Calculated properties

DFT-LDA run on TiZrC2 (space group R-3m), O_i^{×}, 28-atom supercell, referenced to the pure elements (remark: doubtful: it includes the strain energy of another functional's geometry) finished: formation enthalpy = -0.19 eV
r2SCAN+rVV10 run on γ-AlTi, V_Al^{×}, 32-atom supercell, Ti-rich conditions (remark: doubtful: it includes the strain energy of another functional's geometry) finished: formation enthalpy = 2.22 eV